## tetragonal HfTi$_{2}$AuC (space group P4/mmm, No. 123)
r²SCAN results
states at the Fermi level per eV per atom of its element (Hf 5d): 0.31
states at the Fermi level per eV per atom of its element (Ti 3d): 0.67
states at the Fermi level per eV per atom of its element (Au 5d): 0.090
states at the Fermi level per eV per atom of its element (C 2p): 0.041

## trigonal NaSrNpCl$_{6}$ (space group P$\bar{3}$1c, No. 163)
r2SCAN+U results
volume: 30.6 Å³ per atom

## orthorhombic Y$_{4}$InS$_{2}$ (space group Cmcm, No. 63)
r2SCAN+rVV10 results
shear modulus: 41.0 GPa
Young's modulus: 105 GPa
Poisson ratio: 0.28
density: 5.10 g/cm³
hydrostatic bulk modulus: 78.0 GPa
universal anisotropy index: 0.74

## orthorhombic PNF$_{2}$ (space group Cmc2$_{1}$, No. 36)
r2SCAN+rVV10 results
shear modulus: 8.2 GPa
Young's modulus: 21.4 GPa
Poisson ratio: 0.30
density: 2.61 g/cm³
hydrostatic bulk modulus: 15.8 GPa
universal anisotropy index: 6.2
measured: PNF2 (monoclinic, P21/c): density = 2.239 g/cm³ (293 K)

## tetragonal In$_{2}$SnBi (space group P4mm, No. 99)
r2SCAN+rVV10 results
density: 8.36 g/cm³

## Zr3N2S (space group P63/mmc)
r²SCAN results
states at the Fermi level per eV per atom of its element (Zr 4d): 0.44
states at the Fermi level per eV per atom of its element (N 2p): 0.058
states at the Fermi level per eV per atom of its element (S 3p): 0.051

## tetragonal LaZrSn (space group I4/mmm, No. 139)
r²SCAN results
states at the Fermi level per eV per atom of its element (La 5d): 0.46
states at the Fermi level per eV per atom of its element (La 4f): 0.039
states at the Fermi level per eV per atom of its element (Zr 4d): 0.69
states at the Fermi level per eV per atom of its element (Sn 5s): 0.004
states at the Fermi level per eV per atom of its element (Sn 5p): 0.094

## monoclinic K$_{2}$NpSe$_{3}$ (space group C2/m, No. 12)
r2SCAN+rVV10 results
formation energy: -1.64 eV per atom

## Rh2BiSb (space group P-6m2)
r²SCAN results
mean Bader basin volume (Rh): 18.4 Å³
mean Bader basin volume (Bi): 22.4 Å³
mean Bader basin volume (Sb): 21.2 Å³

## monoclinic Sr$_{5}$Ge$_{2}$N$_{6}$ (space group C2/c, No. 15)
r²SCAN results
elastic constant (C46): -9.0 GPa

## orthorhombic MgPd$_{2}$PtO$_{6}$ (space group Cmmm, No. 65)
r²SCAN results
mean Bader charge (Mg): 1.77 e
mean Bader charge (Pd): 1.45 e
mean Bader charge (Pt): 1.10 e
mean Bader charge (O): -0.96 e

## HgGa2O4 (space group Fd-3m)
r2SCAN+SOC results
valence spin splitting: 0.00 meV
valence spin splitting coefficient α: 0.00 eV Å
conduction spin splitting: 0.00 meV
conduction spin splitting coefficient α: 0.00 eV Å

## YMnCoGe2 (space group I-4m2)
r²SCAN results
calculated band gap: 0.00 eV

## monoclinic Tl$_{2}$Cu$_{2}$HfS$_{4}$ (space group C2/m, No. 12)
HSE06 results
calculated band gap: 1.19 eV

## triclinic CsMnCr$_{2}$O$_{8}$ (space group P$\bar{1}$, No. 2)
r2SCAN+U results
net magnetic moment: 0.00 μB per atom

## tetragonal UOAt (space group P4/nmm, No. 129)
r2SCAN+rVV10 results
effective density of valence states at 300 K: 2e+20 per cm³
distance to the next valence band of its spin: 0.00 eV
distance to the valence top of the other spin: 2.68 eV